DFT results

Substitutional K on the La site (K$_{La}$) in Mg$_{2}$LaAg in F$\bar{4}$3m (substituted fraction x = 1/8) was studied in DFT (PBEsol), where its substitution energy equals 1.98 eV.
Substitutional Si on the P site (Si$_{P}$) (site 3 of 4) in InAl$_{6}$P$_{4}$As$_{3}$ in R3m (substituted fraction x = 1/12) was studied in SevenNet-l3i5+D3(BJ) (machine-learned potential), where its substitution energy equals 1.76 eV.
Substitutional O on the F site (O$_{F}$) in LaInF$_{6}$ in Fm$\bar{3}$m (substituted fraction x = 1/24) was studied in DFT (PBEsol), where its substitution energy equals 4.17 eV.
Within PET-OMat-S (machine-learned potential), substitutional Na on the K site (Na$_{K}$) in CsK$_{2}$ScP$_{2}$O$_{8}$ in P$\bar{3}$m1 (substituted fraction x = 1/4) is found to have a substitution energy of 0.42 eV.
Within DFT (PBEsol), substitutional W on the Ge site (W$_{Ge}$) in Hf$_{5}$Ge$_{3}$ in P6$_{3}$/mcm (substituted fraction x = 1/12) (remark: doubtful) is found to have a substitution energy of 2.93 eV.
Within r2SCAN meta-GGA, substitutional Fe on the Si site (Fe$_{Si}$) in fluorite-type CoSi$_{2}$ in Fm$\bar{3}$m (substituted fraction x = 1/32) is found to have a substitution energy of 1.09 eV.
Within r²SCAN+SOC, Sb substituting for Bi in In4BiTe2 in I41/amd (1 in 4) (remark: doubtful: it includes the strain energy of another functional's geometry) is found to have a substitution energy of -0.05 eV.
Substitutional Fe on the Ni site (Fe$_{Ni}$) (site 1 of 2) in CoPt$_{3}$Ni$_{2}$Si$_{6}$ in P4mm (substituted fraction x = 1/8) was studied in DFT (PBEsol), where its substitution energy equals 0.02 eV.